| Compound | Space group | System | Functional | Result |
|---|---|---|---|---|
| WOSe2 | P4/mbm | - | HSE | calculated band gap 0.00 eV |
| ZrRhBi | F-43m | (110) surface | HSE06, with the vacuum from r2SCAN+rVV10 | ionisation energy by HSE06 4.22 eV; electron affinity by HSE06 2.86 eV |